Simulation summary

dissociation of adsorbed SiI₂OH into adsorbed SiI₂ and OH on Si-terminated hexagonal MoSi₂(101̄1); rev-vdW-DF2; stretched O-Si bond length in the TS geometry (bond breaking) 2.31 Å; magnitude of the TS imaginary frequency with the slab atoms held fixed 173 cm^-1; net Bader charge of the adsorbate at the transition state -0.73 e; ΔZPE‡ (forward) -0.02 eV